Simulation summary

crystal; case; method; remark; shortest bond length O-La [Å]; longest bond length O-La [Å]; bond length O-Mo (to the adsorbate) [Å]
(0001) face of hexagonal-phase La2O3 after hydroxylation, with OH at an areal density of 10.0 nm⁻²; "surface O atom (bonded to 3 La, and to Mo of the adsorbate; 0.3 Å below the adsorbate-free surface's top heavy atom) beside intact adsorbed MoF6, adsorption density 0.83 nm⁻²"; r²SCAN+rVV10; "one of several forms of this termination; the surface is metastable, as it has a lower form; a bond of the surface opens"; 2.70; 3.05; 1.76